Task: estimate the SevenNet-0+D3(BJ) (machine-learned potential) result for a nanosheet of MoWP2Br2 (remark: doubtful: the cell and its end members may not have kept one structure).
Answer: enthalpy of mixing from the two-dimensional end members MoPBr and WPBr of the same structure type 0.288 meV/atom